Task: estimate the HSE06 on r²SCAN geometries result for a Zn atom (bonded to 4 O at 1.91 to 2.05 Å) in amorphous InGaZnO4 of low density (5.53 g/cm³) (defect-free, quenched sample 1) (remark: such values missed their lab check; a learned potential made the glass).
Answer: zinc-67 quadrupolar coupling C_Q 17.7 MHz